Simulation summary

* SrEuCa12 in R-3: HSE06 (remark: doubtful: it includes the strain energy of another functional's geometry) enthalpy of mixing ΔH_mix from the R-3 end members EuCa6 and SrCa6 0.574 meV/atom